According to HSE06 hybrid DFT, Ti substituting for Ge in alpha-quartz GeO2 (P3_121, No. 152) (q = +1, S = 1/2, approximately C1 symmetry) (remark: a lower, rearranged state exists) has a net spin magnetization summed over all Ge sites of -0.01 electrons, a net spin magnetization summed over all O sites of 1.05 electrons and a net spin magnetization summed over all Ti sites of -0.04 electrons.